First-principles data

1. a regular Si atom (as a self-trapping site) near the interface of HfO2/SiO2 on Si0.75Ge0.25(001) strained to Si, 0.9 Å into the amorphous SiO2 from interface 3, the second interface of SiO2 with HfO2, at a site bonded to 4 O: HSE (remark: one site in one model; shallow levels aren't counted) stable charge state for EF from EV to EC in Si₀.₇₅Ge₀.₂₅ 0.00 e
2. Si dangling bond (backed by three O) with added OH near the interface of SiO2 on Si0.75Ge0.25(110) strained to Si, 4.3 Å into the a-SiO₂ from interface 2: HSE (remark: one site in one model; shallow levels aren't counted; a lower structure may be missing) stable charge state for EF from EV to EC in Si₀.₇₅Ge₀.₂₅ 0.00 e